First-principles data

Li2 O6 Te1 W1 (R3), wavelength: 1064 by at 1064 nm, r²SCAN carried to HSE06's gap by Miller's rule -> largest effective NLO coefficient among phase-matching directions at 1064 nm 3.61 pm/V, phase-matched second-harmonic figure of merit d_eff²/n³ at a fundamental wavelength of 1064 nm 1.65 pm²/V², orientationally averaged second-order non-linear coefficient d for a 1064 nm pump 6.98 pm/V, maximum second-order NLO coefficient d with the second harmonic co-polarized with the 1064 nm pump 10.70 pm/V